{"compound": "antipolar Pbca Hf0.5Zr0.5O2 (001) slab in vacuum (4 cation layers)", "system": "indexed on a 10.0 × 5.2 × 5.1 Å cell, Hf and Zr in alternate planes, bare", "method": "r2SCAN+rVV10", "remark": "not checked against measurements", "cation Bader charge averaged over cation layer 1 on both sides (layer 1 = outermost) [e]": 2.59, "cation Bader charge averaged over cation layer 2 on both sides (layer 1 = outermost) [e]": 2.67}